1. Y2Ga2Ge2N [I4/mmm]: DFT (r2SCAN) mass per unit volume 6.013 g/cc, mean NN distance 2.383 Å, lattice parameter a 4.267 Å, lattice parameter c 14.46 Å, average distance from the Ga site to its 2 nearest neighbors 2.134 Å